Calculations on the aqueous conversion of [Cu(C5H10NO2S)(H2O)2] (distorted tetrahedral, singlet, ligand bound by 1 amine N and 1 thioether S) to [Cu(C5H10NO2S)(H2O)] (tetrahedral, singlet, ligand bound by 1 amine N, 1 carboxyl O and 1 thioether S) (balanced by liquid water; ligand, in any protonation state: L-methioninate) with PBE0-D3(BJ)/SMD//B3LYP-D4 with no outer waters (remark: not checked against measurements) yield a standard ΔG at 25 °C of -6.8 kJ mol⁻¹.
With ωB97M-V/SMD//B3LYP-D4 with no outer waters, we obtain for the aqueous conversion of [Cd(C2H4NO2)2(H2O)2] (distorted octahedral, singlet, ligand bound by 2 amine N and 2 carboxyl O) to [Cd(C2H4NO2)2] (tetrahedral, singlet, ligand bound by 2 amine N and 2 carboxyl O) (balanced by liquid water; ligand, in any protonation state: glycinate) (remark: not checked against measurements) a standard ΔG at 25 °C of 8.8 kJ mol⁻¹.